1. Sr2TiSnO6 [P4/mmm], at 7.5 GPa: PBEsol (remark: doubtful) harmonic mean of the directional hole effective masses 1.051 mₑ
2. LiBaBi [P-62m]: PBE+D3(BJ) harmonic mean of the directional hole effective masses 0.151 mₑ, polycrystalline shear modulus in the Voigt-Reuss-Hill approximation 17.92 GPa, Hill-averaged Young's modulus 44.61 GPa, C11 41.87 GPa, C12 17.75 GPa
3. BiNbO4 [Cmmm]: r2SCAN harmonic mean of the directional hole effective masses 0.358 mₑ
4. beta-BiI [C2/m]: rVV10 harmonic mean of the directional hole effective masses 0.445 mₑ
5. Al3SbAs2 [Imm2]: LDA (remark: doubtful) harmonic mean of the directional hole effective masses 0.206 mₑ
6. ordered LiTa0.5Nb0.5O3 [R3]: rev-vdW-DF2 harmonic mean of the directional hole effective masses 1.844 mₑ
7. SrIn2Se4 [Cccm]: PBEsol+D3(BJ) harmonic mean of the directional hole effective masses 0.674 mₑ
8. MgZnHf2O6 [R3]: r²SCAN+rVV10 (remark: doubtful) harmonic mean of the directional hole effective masses 2.247 mₑ
9. Bi2ScSbTe6, freestanding sheet: PBEsol harmonic mean of the directional hole effective masses 1.018 mₑ
10. YScAlN3 [C2/m]: PBE harmonic mean of the directional hole effective masses 0.424 mₑ
11. ordered W0.5Mo0.5S1.25Te0.75 [Cm], -0.75% (010) biaxial strain: PBE+D3(BJ) harmonic mean of the directional hole effective masses 1.204 mₑ, strain energy 1.062 meV per atom, average in-plane stress (tensile positive) -0.969 GPa
12. NaAgCl2 [P-3m1]: LDA harmonic mean of the directional hole effective masses 1.299 mₑ
13. ordered In0.5Al0.5N [Cm], uniaxial [100] strain of +3%: RPBE (remark: doubtful) harmonic mean of the directional hole effective masses 0.415 mₑ
14. PbTiO3 [Pm-3m], lattice fixed to that of PbSnO3: revTPSS (remark: doubtful) harmonic mean of the directional hole effective masses 0.488 mₑ
15. ordered Sn0.25Ge0.5Si0.25O2 [P3], at 10 GPa: PBE harmonic mean of the directional hole effective masses 1.775 mₑ
16. CdZnS2 [P3m1], +3% biaxial strain in the (10-10) plane: PBEsol harmonic mean of the directional hole effective masses 0.414 mₑ, strain energy 12.53 meV per atom, average in-plane stress (tensile positive) 3.149 GPa
17. ordered Na0.5Li0.5S [P3m1], +1.5% (0001) biaxial strain: PBEsol harmonic mean of the directional hole effective masses 1.251 mₑ, strain energy 1.810 meV per atom, average in-plane stress (tensile positive) 1.221 GPa
18. ordered Mg0.25Cd0.5Zn0.25Se [I-4]: WC harmonic mean of the directional hole effective masses 0.259 mₑ
19. ordered In0.5Ga0.25Al0.25N [Cm]: vdW-DF2 harmonic mean of the directional hole effective masses 0.300 mₑ
20. In4Ga4SSe7 [P3m1], -1.5% biaxial strain in the (0001) plane: PBEsol+D3 harmonic mean of the directional hole effective masses 0.474 mₑ
21. In3Ga2AlAs6 [Cm]: r2SCAN (remark: doubtful: the gap is so narrow that the bands may be inverted) harmonic mean of the directional hole effective masses 0.068 mₑ
22. Ag2HgSiTe4 [I-42m]: r2SCAN (remark: doubtful: the gap is so narrow that the bands may be inverted) harmonic mean of the directional hole effective masses 0.094 mₑ
23. CsNbWO6 [Imma], +1.5% biaxial strain in the (100) plane: LDA harmonic mean of the directional hole effective masses 1.581 mₑ
24. LaLuAl2O6 [Pmma], -3.6% (010) biaxial strain: PBE (remark: doubtful) harmonic mean of the directional hole effective masses 1.287 mₑ, strain energy 40.07 meV per atom